DFT results

compound; space group; case; functional; remark; result
initially bare a-HfO2 after replacement of 2.5 O/nm² with F (2 F per O replaced); -; reaction O(surface) + 2 HF(g) → 2 F(surface) + H2O(g), 1.20 nm² surface cell; RPBE//r2SCAN+rVV10; "not checked against measurements; a rebuilt layer, which a real surface needn't reach; one patch of a glass that a learned potential made"; "mean differential reaction energy over the range from zero to this coverage -1.97 eV; mean energy of reaction for raising the coverage from 0.8 per nm² to this value -1.76 eV"
amorphous InGaZnO4 generated with a cooling rate of 3 K/ps; -; "Zn atom (bonded to 4 O; 2.99 Å from the defect) at interstitial H (charge +1; as a hydroxyl; nearest metals Zn at 2.4 Å, In at 2.6 Å, In at 2.7 Å, Zn at 2.9 Å and Zn at 3.0 Å)"; LAK on r2SCAN geometries; "such values missed their lab check; a learned potential made the glass"; ⁶⁷Zn NMR quadrupolar coupling parameter C_Q -8.4 MHz
amorphous In-Ga-Zn oxide (In:Ga:Zn = 4:2:3); -; "O atom (bonded to 1 In, 1 Ga and 1 Zn; 3.06 Å from the defect) at interstitial H (charge -1; as H on metal; nearest metals In at 1.9 Å, Ga at 2.0 Å, Ga at 2.1 Å, Ga at 2.8 Å and Zn at 3.4 Å)"; HSE06 on r2SCAN geometries; "such values missed their lab check; a learned potential made the glass; usually not the lowest form at this charge"; ¹⁷O quadrupolar coupling constant C_Q 5.11 MHz
bare Ru(0001); -; "reaction Hf(NEtMe)4 → C12H31HfN4* + H* (by C-H scission; Hf(NEtMe)4 = tetrakis(ethylmethylamido)hafnium) at a full inhibitor layer of (dimethylamino)trimethylsilane (bound by SiMe3(NMe2) → SiC5H14N* + ½ H2; 1.9 per nm²), less one molecule per cell,, 1.57 nm² cell, gas at 10 Pa"; transition-state theory on r2SCAN+rVV10; "not checked against measurements; an unconfirmed saddle; assumes that the H is carried off; the inhibitors move aside, over an unknown barrier; with estimated vibrations"; "common logarithm of the net per-site reaction rate in s⁻¹ at 150 °C, competition from other reactions ignored 4.1; common logarithm of the net per-site reaction rate in s⁻¹ at 250 °C, competition from other reactions ignored 4.1; common logarithm of the net per-site reaction rate in s⁻¹ at 350 °C, competition from other reactions ignored 4.0"
gaseous CH3OO⁺; -; triplet, cation of: methylperoxyl radical; PBE0-D3(BJ)//ωB97X-D3(BJ); "the singlet is spin-contaminated, so the true gap may differ much; the ion is at best metastable"; ΔE_elec(singlet − triplet) 0.21 eV
the reaction Al(CH3CH(CH2)CH3)F* → AlF* + CH3CH(CH2)CH3* on Al-terminated γ-TiAl(110); -; -; harmonic transition-state theory on optB88-vdW//rev-vdW-DF2; the same calculation in rev-vdW-DF2 missed its lab check on barriers; "log10 of the forward rate coefficient in s⁻¹ at 200 °C 6.9; log10 of the forward rate coefficient in s⁻¹ at 300 °C 7.9; log10 of the forward rate coefficient in s⁻¹ at 400 °C 8.6; log10 of the backward rate constant in site⁻¹ s⁻¹ at 300 °C and unit coverages 12.1"
zinc-blende GaAs; F-43m; vacancy of As next to a vacancy of Ga, charge +1, spin 1/2, about Cs symmetry, nucleus: As with 4 Ga at 2.45 to 2.47 Å, 4.06 Å from the atom with the most spin; DD-PBE0 on HSE06 geometries; "sensitive to the k-mesh; rough, as it's sensitive to the k-mesh"; C_Q(⁷⁵As) 9.18 MHz
alpha-quartz SiO2; P3221; Ge on Si's site next to interstitial H, charge -1, C1 symmetry; r2SCAN meta-GGA; the structure may be metastable in r2SCAN; "bond length r(H–O) in the defect centre 0.984 Å; H...O separation between the hydrogen of the defect and the closest acceptor it points towards 1.634 Å; net integrated spin magnetization 0 μ_B"
anosovite-type N5Ta3; -; interstitial Mo atom; r2SCAN meta-GGA; -; "d_min(Mo–N), q = +6 1.95 Å; d_min(Mo–N), q = +5 2.12 Å; d_min(Mo–N), q = +4 2.16 Å; d_min(Mo–N), q = +2 2.19 Å; d_min(Mo–N), q = 0 2.13 Å"
amorphous Si3N4 with 4.3×10¹⁴ cm⁻² NH2 and 4.3×10¹⁴ cm⁻² NH; -; reaction ZrCl4 → ZrCl3* + Cl*, in-plane cell area 1.16 nm², pressure of the gas 10 Pa; transition-state theory on optB88-vdW//r2SCAN+rVV10; "r2SCAN+rVV10 missed its lab check on sticking probabilities; its edge-sharing tetrahedra may be unusually reactive; one patch of a glass that a learned potential made; other bonds change too; the product can fall back, so it assumes a further step that takes 1 s; the slab has a lower form; with estimated vibrations"; "common logarithm of the net per-site reaction rate in s⁻¹ at 150 °C, competition from other reactions ignored -2.9; common logarithm of the net per-site reaction rate in s⁻¹ at 250 °C, competition from other reactions ignored -0.8; common logarithm of the net per-site reaction rate in s⁻¹ at 350 °C, competition from other reactions ignored -0.7; common logarithm of the net per-site reaction rate in s⁻¹ at 450 °C, competition from other reactions ignored -1.1"
diamond (C); -; Cl on a lattice site, charge -1, spin 1, about C2v symmetry, nucleus: Cl with 4 C at 1.73 to 2.08 Å, part of the defect, 2.08 Å from the atom with the most spin; HSE06 hybrid DFT; -; "³⁵Cl quadrupole coupling constant -59.8 MHz; asymmetry of the EFG tensor 0.03; Voronoi spin population of the atom 0.368 electrons; s-orbital spin population in the atom's PAW sphere 0.057 electrons; N_p↑ − N_p↓ in the atom's PAW sphere 0.263 electrons; d-orbital spin population in the atom's PAW sphere 0.039 electrons"
Mg/O co-substituted B1-Al0.67Sc0.33N (Mg on 8.33% of cation sites, O on 8.33% of anion sites); -; 0 GPa, Al28Sc16Mg4N44O4 quasirandom supercell, single configuration; HSE06 on r2SCAN+rVV10 geometries; the same calculation in r2SCAN+rVV10 missed its lab check; energy above the wurtzite phase 88.2 meV per formula unit
gas-phase DI channel e⁻ + CH3CF2CH3 → 2e⁻ + CH3CFCH3⁺ + F; -; parent molecule: 2,2-difluoropropane; CCSD(T)//ωB97X-D3(BJ); -; thermodynamic energy threshold E_thr at 0 K 12.36 eV
acac adsorbed on Mo(110); -; acac: acetylacetonate; RPBE//rev-vdW-DF2; the same calculation in rev-vdW-DF2 missed its lab check; formation energy E_f with respect to gaseous CH4, H2O and H2 4.81 eV
bare Pt(111) slab; -; one impact of a neutral 6.8 eV Xe atom, impact at 30° to the surface normal on a slab at 0 K, incoming line at perpendicular distances of 0.92 and 1.86 Å from two uppermost Pt atoms, depth positive below the highest host atom and negative above; r2SCAN molecular dynamics; one trajectory, not a mean; "projectile nearest-neighbour distance after 119.8 fs 2.19 Å; projectile nearest-neighbour distance after 161.8 fs 2.83 Å; projectile nearest-neighbour distance after 197.8 fs 3.21 Å; projectile nearest-neighbour distance after 233.8 fs 3.66 Å; projectile nearest-neighbour distance after 269.8 fs 4.16 Å; projectile nearest-neighbour distance after 305.8 fs 4.68 Å"
Se-site As in free-standing 2H-MoSe2 single layer; -; -; HSE06 hybrid DFT; not checked against measurements; neutral formation energy referenced to solid As and solid Se 1.81 eV
fragmentation of a free PdS molecule into the Pd⁻ anion and atomic sulfur upon electron capture; -; -; ωB97M-V//ωB97X-D3(BJ); not checked against measurements; thermodynamic energy threshold E_thr at 0 K 2.11 eV
NF3 adsorbed on hydroxylated m-ZrO2(-111), 4.5 bridging OH nm⁻²; -; coverage 0.75 per nm², reacted: split into NO (with O from the surface, unbound) and 3 × F (on Zr), 3 F-N bonds opened; RPBE-D3//r2SCAN+rVV10; "not checked against measurements; other products may be lower"; reactive adsorption energy E_ads vs. gas-phase adsorbate (more negative = stronger binding) -5.09 eV
Σ49 (853)[-111] symmetric tilt grain boundary in fcc Rh; -; -; DFT (PBEsol); not checked against measurements; work of separation of the interface 4.22 J/m²
the gas-phase dissociative ionization e⁻ + InMe(nBu) → In(nBu) + CH3⁺ + 2 e⁻; -; -; B2GP-PLYP-D3(BJ)//ωB97X-D3(BJ); not checked against measurements; thermodynamic energy threshold E_thr at 0 K 10.81 eV
gas-phase ion-pair formation e⁻ + Nb(NtBu)H2 → Nb(NtBu)H⁺ + H⁻ + e⁻; -; -; PBE0-D3(BJ)//ωB97X-D3(BJ); not checked against measurements; thermodynamic energy threshold E_thr at 0 K 8.83 eV
hydrogen interstitial (H_i) in the vicinity of the SiO2–4H-SiC(1-100) interface; -; amorphous SiO2 layer, 2.3 Å away from interface 1, bonded to 1 oxygen atom(s) when the charge is +1 and 1 when it is -1; HSE06 hybrid DFT; "one site in one model; shallow levels aren't counted; probably a metastable form; the H stays a proton, with its electrons on the stack's own atoms; its depth differs with its charge"; "thermodynamically stable charge state with E_F at the 4H-SiC valence band maximum 1 e; defect charge state with the Fermi level at the conduction band edge of 4H-SiC -1 e"
4-cation-layer unsupported (101) slab of anatase TiO2 (space group I41/amd); -; 2×1 slab model with a 39 Å² cross section, 5 H2O added to each of its two faces; r2SCAN+rVV10; not checked against measurements; "surface stress component parallel to the 7.55 Å lattice vector (positive = tensile) 0.85 N/m; diagonal component of the surface stress tensor perpendicular to the 7.55 Å lattice vector (tension taken as positive) 0.33 N/m; magnitude of the surface shear stress along the 7.55 Å cell edge 0.36 N/m"
tetragonal (P42/nmc) phase of ZrO2 doped with Mg on 3.12% of cation sites, with 1.56% of the O sites vacant for charge compensation; -; epitaxial constraint: polar phase (111), biaxial strain 0%, orientation of lowest energy for this phase, 1 SQS, Zr31MgO63; DFT (PBEsol); the same calculation in r2SCAN+rVV10 missed its lab check; "mean static dielectric constant at fixed strain 49.4; out-of-plane static dielectric constant (constant strain, fourfold axis ~55° from the surface normal) 47.7; smallest principal static relative permittivity, strain-clamped 20.4; intermediate principal static κ at fixed strain 63.2; highest principal static relative permittivity at constant strain 64.5"
borophosphosilicate glass (BPSG) with 3 B and 2 P atoms per 14 Si atoms (Si28B6P4O75 cell); -; one N2 molecule, at the diffusion bottleneck of one model cell, within a ring of 9 silicon, 2 boron and 11 oxygen atoms, centred 1.99 Å from the nearest atom of the undistorted glass, with a closest contact of 2.56 Å between N and B; transition-state theory on r2SCAN+rVV10; "not checked against measurements; the glass is a bond-switching model; uncertain by an order of magnitude or more; a real film may be far more permeable"; "log10 P at 25 °C for that cell (dilute-gas permeability P in mol/(m·s·Pa)) -31.4; log10 P at 200 °C for that cell (dilute-gas permeability P in mol/(m·s·Pa)) -25.3; log10 P at 400 °C for that cell (dilute-gas permeability P in mol/(m·s·Pa)) -22.1; log10 P at 900 °C for that cell (dilute-gas permeability P in mol/(m·s·Pa)) -18.8"
Ti on Te's site in free-standing monolayer 2H-MoTe2; -; -; r2SCAN+rVV10 with spin–orbit coupling; such values missed their lab check; "donor level (+1/0) above E_v -0.17 eV; donor level (+1/0) below E_c 1.20 eV; vacuum-referenced (+1/0) charge transition level -5.11 eV"
Si2Ti; #70; Pt substituting for Si; PBEsol on r2SCAN geometries; not checked against measurements; heat of solution of platinum (references: bulk Pt and bulk Si) 0.90 eV
gas-phase dissociative ionization e⁻ + MoMe(CO)3 → MoMe(CO)2⁺ + CO + 2 e⁻; -; -; PBE0-D3(BJ)//ωB97X-D3(BJ); not checked against measurements; thermodynamic energy threshold E_thr at 0 K 9.04 eV
bixbyite In2O3; #206; interstitial Cu atom, defects of charge +1 at 1 × 10²⁰ cm⁻³, no scattering by free electrons or holes; PBEsol (partly with r2SCAN force constants) + T-matrix and Boltzmann transport; "the same calculation in r2SCAN missed its lab check on dopants that give free carriers; the defect's scattering is probably a little low; rough, as an atom is too loosely held to be harmonic"; "κ_ph at T = 200 K 9.09 W/m·K; κ_ph at T = 400 K 5.57 W/m·K; κ_ph at T = 600 K 4.22 W/m·K"
Si-N bond scission by aqueous NH3 in Si(NH2)2(OH)-NHSiH3 (a model cluster for Si3N4); -; 3 additional explicit water molecules, 1 M etchant, associative pathway, not the lowest path found; ωB97M-V/SMD//B3LYP-D4; "this method missed its lab check; ωB97M-V's Si-N barriers are far below those from measured etch rates"; activation free energy at 25 °C (largest rise from the reactants or any earlier minimum) 96.0 kJ/mol
one H2 molecule on free-standing monolayer 1H-WSe2 with two Se vacancies, one in each face and as close as they can be; -; -; RPBE-D3(0) on r2SCAN+rVV10 geometries; "r2SCAN+rVV10 missed its lab check on the few such cases measured; the gas bonds to the opening on its way, and may stay there; the molecule splits and forms again on the way; the molecule can also react with the sheet; partly strain, at r2SCAN+rVV10's lattice constant"; "permeation TS energy (gas-phase reference) 1.02 eV; ΔE‡ for passage through the sheet from the physisorption well 1.14 eV"
Si0.5Ge0.5(100)-(2×1), one H per dimer atom, with 6.5 H per nm² then replaced by Br; -; removal of one surface atom as GeBr4(g), 1.23 nm² surface cell; HSE06//r2SCAN+rVV10; "not checked against measurements; an upper bound; one random arrangement of the alloy"; minimum removal energy over the sites sampled, any ligands coming from the surface 6.04 eV